Computed values

Calculations on an interface-adjacent H interstitial in the Al$_{2}$SiO$_{5}$/GaN(0001) heterostructure (2.3 Å into the amorphous Al2SiO5 from interface 2, the N face, (000-1), of GaN against Al2SiO5, bonded to 2 O at charge +1, bonded to 1 Al at charge -1) with DFT-HSE06 (remark: one site in one model; the H stays a proton, with its electrons on the stack's own atoms; this method missed its lab check) yield an isotropic Si-29 hyperfine coupling of the atom with the most spin (charge state 0) of -456.5 MHz.

Calculations on an oxygen vacancy close to the interface between nitrided SiO$_{2}$ and Si(110) (3.4 Å into the amorphous SiO2 from interface 1, at a site bonded to 2 Si) with DFT-HSE06 (remark: one site in one model; this method missed its lab check) yield an isotropic Si-29 hyperfine coupling of the atom with the most spin (charge state +1) of -1136.2 MHz.